1. TiPt₂TeSSe₄, two-dimensional (2D) nanosheet: DFT-r2SCAN (remark: doubtful: the gap is so narrow that the bands may be inverted) hole effective mass mh* harmonically averaged over directions 0.138 m_0
2. Cs₄BiNbBr₃Cl₉ (space group Cm): DFT-PBE hole effective mass mh* harmonically averaged over directions 3.103 m_0, enthalpy of mixing ΔH_mix from the R3̄m end members Cs₄BiNbBr₁₂ and Cs₄BiNbCl₁₂ 3.725 meV atom⁻¹
3. Sr₄Se₃S (space group Pm3̄m): r2SCAN+D3(BJ) hole effective mass mh* harmonically averaged over directions 0.474 m_0, Hill-averaged shear modulus GH 32.38 GPa, Young's modulus (Voigt–Reuss–Hill average) 79.46 GPa, maximum zone-centre vibrational frequency of the computational cell 176.5 cm^-1, enthalpy of mixing ΔH_mix from the Fm3̄m end members SrSe and SrS 10.32 meV atom⁻¹, isotropic Poisson ratio (VRH) 0.227
4. ScInO₃ (space group R3̄): DFT (LDA) hole effective mass mh* harmonically averaged over directions 1.807 m_0
5. Sr₂AlNbO₆ (strontium aluminum niobate) (space group P4/mmm): rSCAN (remark: doubtful) hole effective mass mh* harmonically averaged over directions 1.374 m_0
6. Au₆AsPS₆ (space group R3): DFT-r2SCAN hole effective mass mh* harmonically averaged over directions 0.960 m_0
7. AlInGa4As6 (space group C222): PBE+D3 hole effective mass mh* harmonically averaged over directions 0.060 m_0, enthalpy of mixing ΔH_mix from the I4̄m2 end members InGa₂As₃ and AlGa₂As₃ -0.343 meV atom⁻¹
8. RbLaCl₄ (space group R3̄m): PBE+D3(BJ) (remark: doubtful) hole effective mass mh* harmonically averaged over directions 1.880 m_0
9. Sr₄Hf₃ZrO₁₂ (space group P4/m): DFT-PBE (remark: doubtful) hole effective mass mh* harmonically averaged over directions 2.513 m_0
10. Al₂SbAs (space group Pmn2₁): DFT-PBEsol hole effective mass mh* harmonically averaged over directions 0.329 m_0, Hill-averaged shear modulus GH 33.32 GPa, Young's modulus (Voigt–Reuss–Hill average) 84.69 GPa, maximum zone-centre vibrational frequency of the computational cell 359.1 cm^-1
11. SnZrF₆ (space group P2/c): DFT (LDA) hole effective mass mh* harmonically averaged over directions 1.270 m_0
12. Ca₂Br₃Cl (space group Pm): DFT-PBEsol (remark: doubtful) hole effective mass mh* harmonically averaged over directions 1.372 m_0